Computed values

Compound; Case; Method; Shortest bond of H (at its best place at the wall) [Å]; Bader charge of H (at its best place at the wall) [e]; Shortest bond of H (in its preferred domain) [Å]; Bader charge of H (in its preferred domain) [e]
proton bound to O at the head-to-tail 90° domain wall on (101) in tetragonal PbTiO3; defect at (0, 0.5, 0.5) in the nonpolar prototype cell, charge +1, areal density on the wall of 1 per 89 Å²; r²SCAN+rVV10; 0.97; 0.55; 0.97; 0.54